First-principles data

When the (130) face of Sc3PN (Cmcm) (P-terminated, with Sc beneath) is calculated with r²SCAN, the azimuthally averaged tensile surface stress is 1.7 N/m. We ran r²SCAN on the (100) face of Zr3Se (P4_2/n) (Zr-terminated, with Se beneath) and found that its azimuthally averaged tensile surface stress is 2.2 N/m. When the (001) face of SrLiN (P4_2/mmc) (terminated by half a plane of LiN, with Sr beneath) is calculated with r²SCAN, the azimuthally averaged tensile surface stress is 1.0 N/m. When the (100) face of Ru2DySiC (Cmcm) (Ru2DySiC-terminated, with Ru2DySiC beneath) is calculated with r²SCAN, the azimuthally averaged tensile surface stress is 1.3 N/m.